According to r2SCAN, a (10-15)-oriented surface of TiZr2Lu5N8 in P-3m1 has a specific surface energy of 1.46 J/m2. According to r2SCAN, a (11-24)-oriented surface of Co5FeW3Ti3CaNa2As9 in P31m (nonmagnetic calculation) (remark: may be polar) has a specific surface energy of 1.60 J/m2. According to r2SCAN, a (01-11)-oriented surface of Nb4Ti4Pb3Ba4O24 in P-3m1 has a specific surface energy of 1.03 J/m2. At the r2SCAN level, a (10-10)-oriented surface of Ag2Zr in P6/mmm shows a specific surface energy of 1.54 J/m2. At the r2SCAN level, a (001)-oriented surface of Bi4Y2O8Te in P4/mmm shows a specific surface energy of 0.31 J/m2. At the r2SCAN level, a (102)-oriented surface of Sn4Mn4La3Sr in Pm shows a specific surface energy of 0.92 J/m2. At the r2SCAN+rVV10 level, the (111) surface of MgRh2Se4 in Fd-3m shows a specific surface energy of 1.09 J/m2. According to r2SCAN+rVV10, a (101)-oriented surface of ZnHgSiSe4 in I-4 has a specific surface energy of 0.36 J/m2. At the r2SCAN+rVV10 level, a (110)-oriented surface of Sn2TlBr5 in Pna21 shows a specific surface energy of 0.24 J/m2. At the r2SCAN level, a (110)-oriented surface of silicon disulfide (SiS2) in I4122 (remark: may be polar) shows a specific surface energy of 0.37 J/m2. According to r2SCAN, a (100)-oriented surface of CuSrO3 in Pm-3m has a specific surface energy of 0.54 J/m2. At the r2SCAN level, a (110)-oriented surface of SnTi3O7 in P21/m shows a specific surface energy of 0.57 J/m2. At the r2SCAN+rVV10 level, a (110)-oriented surface of TeSeO4 in P42/n shows a specific surface energy of 0.45 J/m2. At the r2SCAN level, a (10-10)-oriented surface of AlV2Ti2C3 MAX phase shows a specific surface energy of 2.21 J/m2. At the r2SCAN level, a (10-1)-oriented surface of Sn3AgCa3 in C2/m shows a specific surface energy of 0.67 J/m2. At the PBEsol level, a (001)-oriented surface of lead metatantalate (PbTa2O6) in Pnma shows a specific surface energy of 0.71 J/m2. According to r2SCAN+rVV10, a (01-12)-oriented surface of Sb4AsTe4 in P-3m1 has a specific surface energy of 0.38 J/m2. At the r2SCAN level, a (013)-oriented surface of CoWB in Pnma (nonmagnetic calculation) shows a specific surface energy of 3.72 J/m2. At the r2SCAN+rVV10 level, a (10-2)-oriented surface of Sn2In6Cd2AsP9 in P1 (remark: may be polar) shows a specific surface energy of 0.91 J/m2. According to r2SCAN, the (110) surface of Tc2GaAlGeSi in P4mm has a specific surface energy of 1.96 J/m2. According to r2SCAN+rVV10, a (102)-oriented surface of CdBa2Te4 in Pc has a specific surface energy of 0.46 J/m2. According to r2SCAN+rVV10, a (110)-oriented surface of Hg2PoSe in Cmmm has a specific surface energy of 0.14 J/m2. According to r2SCAN, a (112)-oriented surface of Ni2Fe in P4/mmm has a specific surface energy of 2.48 J/m2. At the r2SCAN+rVV10 level, a (0001)-oriented surface of AlGeTe in R-3m shows a specific surface energy of 0.12 J/m2.